Computed values

## Bi2InZr in P4/mmm
r2SCAN+rVV10 results
ε″ (interband, 3 eV): 15
ε″ (interband, 5 eV): 9.6

## MgYBa2Te5 in Cmc21
r2SCAN+rVV10 results
atomic volume: 35.5 Å^3/atom

## Al3W2Ti4C3 in C2/c
r2SCAN results
atomic volume: 13.4 Å^3/atom

## HfGe in Cmcm
r2SCAN results
elastic tensor component C44: 39.6 GPa
elastic tensor component C55: 140 GPa
elastic tensor component C66: 55.7 GPa

## Sr3As14 in P21/c
r2SCAN+rVV10 results
mh at 11° to the (100) plane normal: 0.73 m0
hole effective mass at 11° from the c axis: 0.92 m0
hole effective mass along the b axis: 1.6 m0

## NH4MnF3 in Pnma
r2SCAN+U results
F 2p orbital occupancy per atom: 5.7
fluorine 2p band centre (filled states only, valence band top at zero): -3.94 eV

## GaIn2 in I4/mcm
r2SCAN results
magnitude of the Ga quadrupole coupling constant: 1.88 MHz
position of the highest-frequency peak in the gallium NQR spectrum: 0.938 MHz

## MnNiP2 in Pmc21
r2SCAN results
Drude plasma energy ħΩ_p: 2.40 eV
Fermi-surface rms average of vF: 2.75 ×10⁵ m/s
ρλ: 25.1 ×10⁻¹⁶ Ω m²
lowest free-carrier plasma energy: 1.41 eV
maximum plasma frequency: 2.97 eV
resistivity–mean free path product along the best axis: 16.1 ×10⁻¹⁶ Ω m²

## Cd2AgKCl6 in C2/c
r2SCAN+rVV10 results
electric field gradient Vzz at Cd: 3.82 ×10²¹ V/m²
η of the EFG at Cd: 0.97

## LaGaSi in I41md
r2SCAN results
La 5d projected DOS at the Fermi level (states/eV per La atom): 0.36
La 4f projected DOS at the Fermi level (states/eV per La atom): 0.071
Ga 4s projected DOS at the Fermi level (states/eV per Ga atom): 0.060
Ga 4p projected DOS at the Fermi level (states/eV per Ga atom): 0.11
Si 3p projected DOS at the Fermi level (states/eV per Si atom): 0.099

## TiTaCAs in P63mc
r2SCAN results
remark: metallic, and in good metals electrons carry most of the heat
B/G: 1.46
longitudinal wave speed cL: 6.41 km/s
vt: 3.83 km/s
average speed of sound: 4.24 km/s
characteristic Debye temperature Θ: 528 K
minimum lattice thermal conductivity κ_min: 1.4 W/m·K

## Y2Sc4S9 in P-3c1
r2SCAN results
Y 4d orbital occupancy per atom: 1.7
Sc 3d orbital occupancy per atom: 1.5
S 3p orbital occupancy per atom: 4.8
sulfur 3p band centre (filled states only, valence band top at zero): -1.93 eV

## AlNiON in P4/nmm
r2SCAN results
atomic volume: 10.2 Å^3/atom

## FeCuZn2 in P4/mmm
r2SCAN results
shortest Cu–Zn bond length: 2.59 Å
Fe–Fe nearest-neighbor distance: 2.60 Å

## Na5LiMn2C2O14P2 in Pm
HSE06 results
calculated Eg^dir: 5.09 eV

## Sn2GeSi in I-42d
r2SCAN shifted to the HSE06 gap results
refractive index extrapolated to infinite wavelength: 4.00
electronic contribution to the dielectric constant: 16.0
refractive index at 589 nm: 4.76
birefringence in the long-wavelength limit: 0.004
birefringence Δn at 589 nm: 0.161
photon energy hν at the 1 per micron onset of direct absorption: 0.71 eV

## C6H10N20O6 in P-1
r2SCAN+rVV10 shifted to the HSE06 gap results
calculated optical absorption onset relative to Eg: 0.24 eV
photon energy hν at the 10 per micron onset of direct absorption: 3.25 eV
direct-transition absorption coefficient α(589 nm): 0.00 per μm
ideal solar cell efficiency η (thickness L = 0.5 μm, direct absorption): 4.6 %

## CeLaRb2Se4 in P2/m
r2SCAN+rVV10 results
formation energy from the elements: -2.05 eV/atom

## ordered Mg0.5Zn2.5Ga in Immm
r2SCAN results
hyperbolic bandwidth: 0.00 eV
mean imaginary dielectric constant ε₂ due to interband transitions at wavelengths of 800 to 2500 nm: 53

## Ba3Ir2Ga in P21/c
r2SCAN results
atomic volume: 32.3 Å^3/atom

## InRhU in P-62m
r2SCAN results
U 6d projected DOS at the Fermi level (states/eV per U atom): 0.48
U 5f projected DOS at the Fermi level (states/eV per U atom): 1.69
Rh 4d projected DOS at the Fermi level (states/eV per Rh atom): 0.27
In 5s projected DOS at the Fermi level (states/eV per In atom): 0.027
In 5p projected DOS at the Fermi level (states/eV per In atom): 0.39

## Eu2Si in Pnma, 151Eu Mössbauer resonance
r2SCAN results
site-averaged isomer shift δIS (rel. to EuF3): -6.9 mm/s

## Fe5Si in Cmmm
r2SCAN results
mean net atomic charge of Fe from Bader analysis: 0.05 e
mean net atomic charge of Si from Bader analysis: -0.27 e

## CaSr2F7 in C2/m
r2SCAN results
magnetic transition temperature from mean-field theory (MFT): 52 K
Weiss constant θ: 52 K
width of the magnon spectrum: 52 meV

## Al6Ag in R-3m
r2SCAN results
Drude plasma energy ħΩ_p: 8.50 eV
Fermi-surface rms average of vF: 12.0 ×10⁵ m/s
ρλ: 8.67 ×10⁻¹⁶ Ω m²
lowest free-carrier plasma energy: 7.88 eV
maximum plasma frequency: 8.79 eV
resistivity–mean free path product along the best axis: 8.21 ×10⁻¹⁶ Ω m²

## PtBa4SeBr2 in P2/m
r2SCAN+rVV10 results
mean net atomic charge of Ba from Bader analysis: 1.30 e
mean net atomic charge of Pt from Bader analysis: -1.96 e
mean net atomic charge of Se from Bader analysis: -1.47 e
mean net atomic charge of Br from Bader analysis: -0.88 e

## Sc10As3Se3 in P-62m
r2SCAN results
Sc 3d orbital occupancy per atom: 2.1
occupied Sc 3d band center relative to the Fermi level: -1.95 eV
As 4s orbital occupancy per atom: 1.6
occupied As 4s band center relative to the Fermi level: -11.89 eV
As 4p orbital occupancy per atom: 4.0
occupied As 4p band center relative to the Fermi level: -3.79 eV

## SnRhTh in P-62m
r2SCAN results
ε″ (interband, 3 eV): 18
ε″ (interband, 5 eV): 13

## IrCoMn4Si2 in P-4m2
r2SCAN results
ε″ (interband, 0.5 eV): 32
ε″ (interband, 0.75 eV): 28
ε″ (interband, 1 eV): 22
ε″ (interband, 1.25 eV): 23
ε″ (interband, 1.5 eV): 25
ε″ (interband, 2 eV): 19

## terbium tetraboride in P4/mbm
r2SCAN results
L* (CIELAB colour): 65
CIELAB red-green coordinate a*: 7
CIE b*: 2
C* (CIELAB color): 8

## BaGeS3 in P21/c
r2SCAN+rVV10 results
K0: 32 GPa

## ReCs2Br4Cl2 in C2/m
r2SCAN+rVV10 results
atomic volume: 31.9 Å^3/atom